Computed values

Q: What does LAK ΔSCF on r2SCAN geometries give for an In atom (neighbours O at 2.08, 2.10, 2.16 and 2.17 Å; H at 1.89 Å; nearest metal Ga at 3.22 Å; 1.89 Å from the defect) at two interstitial H from a split H2 (charge 0; as one H on metal and a hydroxyl; the metals nearest to either H are In at 1.9 Å, In at 2.0 Å, In at 2.5 Å, In at 2.6 Å and In at 2.7 Å) in amorphous mixed oxide of indium, gallium and zinc in the atomic proportions 10:1:1 (remark: not checked against measurements; a learned potential made the glass)?
A: The core-level In 3d binding-energy shift (relative to its element's mean in the defect-free film) is 0.12 eV.